Calculated properties

Compound	Space group	Case	Method	Remark	Result
BiCuO4	Cmmm	+1% biaxial strain in the (001) plane, other dimensions held	PET-OMat-S (machine-learned potential)	-	lowest Γ-point phonon frequency excluding acoustic modes (imaginary reported as negative) 53.00 cm^-1
AuInPd2	P4/mmm, No. 123	-	PBEsol+DMFT	-	maximum long-time d-shell magnetic moment in the paramagnetic phase 0.000 μB; instantaneous d-shell moment (maximum over sites) 0.666 μB; quasiparticle mass renormalisation 1.013
Ag3VSe4	P-43m	-	PET-MAD-S 1.6+D3(BJ) (machine-learned potential)	-	lowest Γ-point phonon frequency excluding acoustic modes (imaginary reported as negative) 37.52 cm^-1; orientation-averaged phonon thermal conductivity at 300 K 0.713 W/(m K); κl,avg (300 K, no isotope scattering) 0.714 W/(m K)
Co2Ge2Sr	I4/mmm, No. 139	-	SevenNet-0 (machine-learned potential)	-	V/N 18 Å3/atom
Pd2Si4TiV	P4/mmm, No. 123	-	PET-MAD-S 1.6 (machine-learned potential)	-	lowest Γ-point phonon frequency excluding acoustic modes (imaginary reported as negative) 92.78 cm^-1
AgAu2BaZn2	C2/m, No. 12	-	DFT-HSE06	-	computed bandgap energy 0.0 eV
GaH5K2	P4/mmm, No. 123	-	DFT-r2SCAN	-	lowest Γ-point phonon frequency excluding acoustic modes (imaginary reported as negative) 74.11 cm^-1; ε∞ (isotropic average) 3.293; n_avg (long-wavelength limit, mean over directions) 1.815
CuLaOTe	P4/nmm, No. 129	lattice fixed to that of AcCuOTe	DFT-r2SCAN	-	static dielectric constant ε0 25
BaCdHP	P63mc, No. 186	-	DFT-PBEsol	-	C33 77.54 GPa; C44 37.01 GPa; Poisson's ratio from the Hill-averaged bulk and shear moduli 0.225; longitudinal sound velocity vl (polycrystalline) 4.249 km/s; polycrystalline transverse sound velocity 2.532 km/s; Debye temperature from elastic constants 296.8 K
In4LaY	F-43m, No. 216	-	HSE03	-	computed bandgap energy 0.0 eV
Pt3Ti5	P-4m2, No. 115	-	DFT-r2SCAN	without LO-TO splitting	top zone-centre optical mode 353 cm^-1
ordered In0.75Ga0.25Se0.75S0.25	Cm, No. 8	under an applied pressure of 4 GPa	r²SCAN+rVV10	-	computed bandgap energy 1.0 eV